Computed values

| compound | symmetry | functional | shear modulus [GPa] | Young modulus [GPa] | lateral contraction ratio ν | D_calc [g/cm³] | bulk modulus −V(∂P/∂V) [GPa] | universal anisotropy index (5G_V/GR + KV/KR − 6) |
|---|---|---|---|---|---|---|---|---|
| tetragonal ZrS | I41md | r²SCAN | 97.9 | 241 | 0.23 | 5.72 | 147 | 0.15 |